Calculated properties

P-for-Si substitution at the C49-TiSi₂(021)//Si(110) interface, 1.19 × 10¹⁴ atoms per square centimeter
functional: HSE06 hybrid DFT
remark: an idealized interface; the same calculation in r2SCAN failed its lab check
electron barrier: 0.58 eV
hole barrier: 0.57 eV

ZnGeP₂ (110)/CuGaSe₂ (110) heterostructure
functional: r2SCAN+rVV10 with HSE06 band edges
remark: not checked against measurements
valence offset (film less substrate): -0.03 eV
conduction offset (film less substrate): 0.48 eV

ReB2 on α-Ga2O3(0001)
functional: r2SCAN meta-GGA
interface energy: 0.65 J/m²

ZrW₂ (100) on InI (010)
functional: r2SCAN+rVV10
remark: this method failed a lab check: work of separation
work of separation: 2.19 J/m²